Computed values

Crystal  Space group  System  Functional  Remark  Mo 3d XPS chemical shift relative to the defect-free host [eV]
molybdenite (MoS2)  P63/mmc  W(Mo) center, 2H polytype, at the measured lattice, charge 0, atom: Mo with 6 S at 2.40 to 2.41 Å, 3.2 Å from the defect  HSE06 ΔSCF on r2SCAN geometries  such values missed their lab check, which had only other elements  -0.02